DFT results

mercury(II) molybdate (C2/c) was studied in r2SCANh, where its magnetic moment per atom equals 0.0 μB/atom.
V$_{5}$P$_{3}$N (P6$_{3}$/mcm) was studied in r²SCAN, where its formation energy from the elements equals -0.9 eV/atom.
perovskite potassium magnesium hydride was studied in a fit to the RPA's screening (on r2SCAN's bands), where its inverse screening length equals 1.22 Å⁻¹.
BaSr$_{4}$S$_{5}$ (R$\bar{3}$m) was studied in r2SCANh, where its calculated energy gap equals 3.3 eV.
ScRe$_{4}$Si$_{2}$ (P4$_{2}$/mnm) was studied in GGA-PBEsol, where its mass per unit volume equals 13.10 g/cm3 and its DOS at E$_{F}$ equals 0.50 per eV per atom.
Within r2SCAN+rVV10, BaLa$_{2}$S$_{6}$ (Pmn2$_{1}$) is found to have a mass per unit volume of 4.46 g/cm3, a decomposition energy ΔE$_{d}$ (compound minus competing phases) of 35 meV atom⁻¹ and an atomization energy per atom of 5.22 eV/atom.
Within r²SCAN, K$_{2}$Ga$_{3}$Te$_{4}$ (C2/m) is found to have a mass per unit volume of 4.27 g/cm3 and an atomization energy per atom of 2.89 eV/atom.
Within r²SCAN, SrAl$_{2}$P$_{2}$ (P6$_{3}$/mmc) is found to have a formation energy from the elements of -0.9 eV/atom.
Within r2SCAN+D4, AgPaSe$_{3}$ (Cmc2$_{1}$) is found to have a formation energy from the elements of -1.1 eV/atom.
Within r²SCAN, CsRbZrF$_{6}$ (P3m1) is found to have a calculated minimum direct band gap of 7.69 eV.
LaTaN$_{2}$S (P3m1) was studied in r2SCAN+rVV10, where its average volume per atom equals 16 Å³/atom.
Within r²SCAN, Cs$_{2}$NaFe$_{3}$As$_{4}$ (Ibam) is found to have a formation energy from the elements of -0.4 eV/atom.
ScMoO$_{3}$ (R$\bar{3}$) was studied in r²SCAN, where its mass per unit volume equals 5.37 g/cm3, its decomposition energy ΔE$_{d}$ (compound minus competing phases) equals 119 meV atom⁻¹ and its atomization energy per atom equals 6.40 eV/atom.
Within r2SCAN+rVV10, Ba7O4I6 (C2/m) is found to have a calculated minimum direct band gap of 1.77 eV.
Within r2SCAN+U, Ba$_{4}$Cu$_{3}$MnO$_{8}$ (P4$_{2}$/mmc) is found to have a magnetic moment per atom of 0.0 μB/atom.
MgNiO(OH)F (P3m1) was studied in r2SCAN+U (remark: the magnetic order is undecided), where its largest site-resolved magnetic moment equals 1.68 Bohr magnetons, its saturation magnetic polarisation J$_{s}$ equals 0.13 T and its magnetic energy difference ΔE = E$_{other}$ − E$_{FM}$ (lowest-energy other order) equals -65 meV per magnetic atom.
Within r²SCAN, MgBeZnAs$_{2}$ (P3m1) is found to have a magnetic moment per atom of 0.0 μB/atom.
Within HSE, Y4Bi2Te3 (P-3m1) is found to have a calculated energy gap of 0.3 eV.
Within HSE, Rb$_{3}$TbS$_{3}$ (C2/m) (remark: 4f levels left out) is found to have a calculated energy gap of 3.4 eV.
Within HSE, Ba$_{2}$Cd(BO$_{3}$)$_{2}$ (R$\bar{3}$m) is found to have a magnetic moment per atom of 0.0 μB/atom.
Li$_{5}$Ni$_{2}$Cu$_{13}$ (R$\bar{3}$m) was studied in r²SCAN, where its average volume per atom equals 12 Å³/atom.
Rb$_{5}$Te$_{3}$ (I4/m) was studied in r2SCAN+rVV10, where its formation energy from the elements equals -1.2 eV/atom.
NaMn$_{3}$O$_{4}$ (C2/m) was studied in r²SCAN, where its largest site-resolved magnetic moment equals 3.97 Bohr magnetons, its saturation magnetic polarisation J$_{s}$ equals 0.00 T, its unsigned degree of spin polarisation at E$_{F}$ equals 0.0 % and its magnetic energy difference ΔE = E$_{other}$ − E$_{FM}$ (lowest-energy other order) equals -58 meV per magnetic atom.
MnV$_{3}$O(OH)$_{10}$·H$_{2}$O (P1) was studied in r2SCAN+U+rVV10, where its mass per unit volume equals 3.19 g/cm3 and its decomposition energy ΔE$_{d}$ (compound minus competing phases) equals 16 meV atom⁻¹.